ordered Sr0.5Ca1.5Sn in Pmc21, no. 26 | r²SCAN | largest shear thickness coupling k2 0.5 % | largest clamped film e31f 0.22 C/m² | largest harvesting figure 0.21 GPa
Sr3Fe3SbSi2O14 in P321 | r2SCAN+U and HSE06 | largest shear thickness coupling k2 8.5 % | largest clamped film e31f 0.84 C/m² | largest harvesting figure 6.1 GPa